[HSE06 on r2SCAN geometries] InGaZnO4 in the amorphous state, O atom (bonded to 3 Ga and 1 Zn; 3.10 Å from the defect) at an O vacancy holding two H (charge 0; as two H on metals; the missing O was bonded to 2 In, 1 Ga and 1 Zn; nearest metals Ga at 2.1 Å, In at 2.2 Å, Zn at 2.3 Å, In at 2.5 Å and Zn at 3.2 Å) (remark: such values missed their lab check; a learned potential made the glass): quadrupole coupling C_Q of ¹⁷O = 2.20 MHz
[harmonic transition-state theory on r2SCAN+rVV10//rev-vdW-DF2] decomposition CH3N(CH2)CHCHN(CH3)CH3* → CH3N(CH2)CHCHN(CH2)CH3* + H* over Ni-terminated δ-Ni2Si(100), indexed with b < a < c (remark: the same calculation in rev-vdW-DF2 missed its lab check on barriers): log10 of the forward rate constant in s⁻¹ (200 °C) = 7.7, log10 of the forward rate constant in s⁻¹ (300 °C) = 8.6, log10 of the forward rate constant in s⁻¹ (400 °C) = 9.2, log10 of the backward rate constant in s⁻¹ (300 °C, per site at unit coverages) = 8.1
[r2SCAN ΔSCF] 4H-SiC, Y at the Si position, 4H polytype, charge -1, on the Si site with 4 C at 1.88 to 1.89 Å, atom: Si with 4 C at 1.81 to 1.93 Å, 3.1 Å from the defect (remark: such values missed their lab check; the frozen core may make Si's shifts 10 to 20% too large): core-level Si 2p binding-energy shift (relative to the same site in the perfect crystal) = -0.54 eV, core-level Si 2p binding-energy shift (relative to the mean over Si's sites in the perfect crystal) = -0.52 eV, initial-state part of the Si 2p shift (relative to the same site in the perfect crystal) = -0.53 eV, final-state (screening) part of the Si 2p shift (relative to the same site in the perfect crystal) = -0.01 eV
[RPBE//rev-vdW-DF2] HfSi(210) surface reaction CH2NH* → CHNH* + H* (Si-terminated slab, cell edges b < c < a): activation barrier from the adsorbed reactant = 0.81 eV, energy of the transition state relative to the gas-phase reactant = -0.23 eV
[PBE0-D3(BJ)//ωB97X-D3(BJ)] gas-phase ion-pair dissociation e⁻ + GeF3(NH2) → GeF2(NH2)⁺ + F⁻ + e⁻ (remark: not checked against measurements): thermochemical threshold energy at 0 K = 10.48 eV
[rev-vdW-DF2] the reaction Ta(NH3)Cl4* → Ta(NH3)Cl3* + Cl* on N-terminated ε-TaN(10-11) (remark: the saddle is mainly another motion than the bond's breaking): Ta-Cl distance in the transition state (breaking bond) = 2.53 Å, magnitude of the transition state's imaginary frequency (rigid slab) = 47 cm-1, net Bader charge on the adsorbate in the transition state = -0.63 e, zero-point correction to the forward barrier = -0.03 eV
[r2SCAN] rutile GeO2 in P4_2/mnm, P at the O position: Bader charge of the P atom (defect charge +5) = 2.35 e, Bader charge of the P atom (defect charge +3) = 1.35 e, Bader charge of the P atom (defect charge 0) = -0.38 e, Bader charge of the P atom (defect charge -1) = -0.58 e
[B3LYP-D4/C-PCM] aqueous [P(O)(OH)2-OP(O)2(OH)]⁻, bond at the dash intact, prior to any attack: P-O distance (bond to the leaving group) = 1.592 Å
[r2SCAN] In2O3 in the amorphous state, O atom (bonded to 3 In; 2.82 Å from the defect) at interstitial H (charge -1; as H on metal; nearest metals In at 1.8 Å, In at 2.0 Å, In at 3.1 Å, In at 3.4 Å and In at 3.4 Å) (remark: not checked against measurements; a learned potential made the glass; usually not the lowest form at this charge; includes a lasting rearrangement of the glass; without the cell's charged background, about 0.2 eV higher per unit of positive charge; with the core hole its sign may differ): initial-state O 1s binding-energy shift (relative to its element's mean in the defect-free film) = -0.27 eV, initial-state O 1s binding-energy shift (relative to the same atom without the defect) = -0.01 eV
[harmonic transition-state theory on rev-vdW-DF2] reaction Ir(cod)* → Ir* + cod* on Ir(111), cod: 1,5-cyclooctadiene (remark: this method missed its lab check on barriers; only an estimate, as no saddle converged): log10 of the forward rate constant in s⁻¹ (200 °C) = -13.4, log10 of the forward rate constant in s⁻¹ (300 °C) = -8.6, log10 of the forward rate constant in s⁻¹ (400 °C) = -5.2, log10 of the backward rate constant in s⁻¹ (300 °C, per site at unit coverages) = 4.1
[r2SCAN on r2SCAN+rVV10 geometries] silanol-terminated SiO2 (α-cristobalite, (101) face) with 4.9 single ≡Si–OH sites per nm², F atom (in F4HW; bonded to W; accepting an H bond from O; one of 4 alike) of the adsorbed product of the step O-WF5* + Si2H6 → O-WHF4* + SiH2(SiH3)F (earlier: WF6 binds at O-H and loses F as HF), surface coverage 0.61 nm⁻² (remark: the product may have lower forms): Bader charge of F (ground state) = -0.62 e, range of the initial-state F 1s shifts over the like atoms (highest less lowest) = 0.41 eV
[r2SCAN ΔSCF] (010)-oriented monoclinic ZrO2 between two (001)-oriented TiN electrodes, Ti atom (bonded to 5 N at 2.01 to 2.13 Å; in the electrode's outer plane) in a stack (remark: atoms' shifts narrowly missed their lab check; one small model of the interface; the stack has a lower, rebuilt form; the stack's own moments are left out): core-level Ti 2p3/2 binding energy (from the Fermi level, calibrated to one measured line) = 455.09 eV, core-level Ti 2p binding-energy shift (relative to the mean line inside the electrode) = -0.04 eV